Computed values

formula	space group	functional	result
ZrCuGeAs	P4/nmm	DFT (r2SCAN)	plasma frequency 4.83 eV; rms Fermi velocity 7.87 ×10⁵ m/s; resistivity times mean free path 17.7 ×10⁻¹⁶ Ω m²; lowest plasma frequency 3.32 eV; highest plasma frequency 5.43 eV; resistivity times mean free path along best axis 14.3 ×10⁻¹⁶ Ω m²
Nb12RhPt3	Pmmm	DFT (r2SCAN)	volume 17 Å³/atom
CrV(PO$_4$)$_2$F$_2$	P-1	hybrid DFT (HSE06)	computed least direct gap 1.75 eV
La$_6$Ge$_3$SeS$_2$	C2/m	r²SCAN+rVV10	mean Bader basin volume (La) 23.6 Å³; mean Bader basin volume (Ge) 35.9 Å³; mean Bader basin volume (Se) 33.8 Å³; mean Bader basin volume (S) 31.0 Å³
Ag$_4$Zn$_2$Al$_5$	C2/m	DFT (r2SCAN)	electrons per atom (filled shells, Ag 4d) 9.8; band centre from the Fermi level (filled shells, Ag 4d) -6.10 eV; electrons per atom (filled shells, Zn 3d) 10; band centre from the Fermi level (filled shells, Zn 3d) -8.17 eV; electrons per atom (filled shells, Al 3p) 2.5; band centre from the Fermi level (filled shells, Al 3p) -4.14 eV
Cu14AuAs	Amm2	DFT (r2SCAN)	electrons per atom (filled shells, As 4p) 3.9; band centre from the Fermi level (filled shells, As 4p) -5.02 eV
ScPt$_4$Al$_3$	R-3m	DFT (r2SCAN)	volume 16 Å³/atom
Sr2Sb	I4/mmm	r²SCAN+rVV10	interband ε2 (0.5 eV) 2.5; interband ε2 (0.75 eV) 2.7; interband ε2 (1 eV) 3.0; interband ε2 (1.25 eV) 3.5; interband ε2 (1.5 eV) 4.3; interband ε2 (2 eV) 3.0
HfIrPtZn	F-43m	DFT (r2SCAN)	states at the Fermi level per eV per atom of its element (Hf 5d) 0.47; states at the Fermi level per eV per atom of its element (Ir 5d) 0.62; states at the Fermi level per eV per atom of its element (Pt 5d) 0.44; states at the Fermi level per eV per atom of its element (Zn 3d) 0.007
Ba$_2$MnPt$_4$Sn$_3$	P-4m2	DFT (r2SCAN)	resistivity times mean free path along worst axis 138 ×10⁻¹⁶ Ω m²
CaMg15In4	P4/mmm	DFT (r2SCAN)	mean Bader basin volume (Ca) 16.4 Å³; mean Bader basin volume (Mg) 14.7 Å³; mean Bader basin volume (In) 56.2 Å³
C3H8N2S2	P21/c	hybrid DFT (HSE06)	computed least direct gap 3.92 eV; computed band gap with spin-orbit coupling 3.84 eV
SrPdZn$_2$	Cmcm	DFT (r2SCAN)	mean Bader charge (Sr) 1.35 e; mean Bader charge (Pd) -1.05 e; mean Bader charge (Zn) -0.15 e
Sc8SbAs3Te4	R-3m	DFT (r2SCAN)	plasma frequency 3.14 eV; rms Fermi velocity 4.43 ×10⁵ m/s; resistivity times mean free path 23.2 ×10⁻¹⁶ Ω m²; lowest plasma frequency 2.38 eV; highest plasma frequency 3.46 eV; resistivity times mean free path along best axis 19.2 ×10⁻¹⁶ Ω m²
Sr$_2$Au$_3$Al$_4$Sn	P-4m2	DFT (r2SCAN)	interband ε2 (3 eV) 11; interband ε2 (5 eV) 4.7
Li$_3$TlCl$_6$	R3	DFT (r2SCAN)	energy of formation -1.6 eV/atom